Calculated properties

Within ωB97M-V/SMD//B3LYP-D4 with no outer waters, [PO(OH)₃]⁰(aq) (tetrahedral, S = 0) is found to have a q_IAO(P) of 2.28 e, a mean partial charge per coordinated hydroxide in the intrinsic atomic orbital basis of -0.40 e, an IAO atomic charge of the oxido ligand of -1.07 e and an intrinsic atomic orbital (IAO) charge of the most positive hydrogen of 0.447 e.